DFT results

We ran r2SCAN meta-GGA on MgK$_{2}$GeSe$_{4}$ (No. 121) and found that its calculated band gap is 2.40 eV.
When LaNiAl2 (Cmcm) is calculated with HSE06 hybrid DFT, the calculated band gap is 0.00 eV.
We ran LAK on PbLi$_{2}$Cl$_{4}$ (No. 12) and found that its calculated band gap is 4.17 eV.
We ran r2SCAN meta-GGA on Zn$_{2}$MgSeTe$_{2}$ (No. 119) and found that its calculated band gap is 1.96 eV.
When MnInAl (P42/mmc) is calculated with HSE12s (remark: not the ground state), the calculated band gap is 0.00 eV.
We ran SCAN on InAl$_{5}$As$_{6}$ (No. 162) (under uniaxial strain of -2% in the [1$\bar{1}$00] direction) and found that its calculated band gap is 0.00 eV.
We ran GW (G0W0@r2SCAN) on MgCN$_{2}$ (No. 166) and found that its calculated band gap is 6.55 eV.
We ran mBEEF on PtReHfSe$_{6}$ (No. 156) and found that its calculated band gap is 0.00 eV.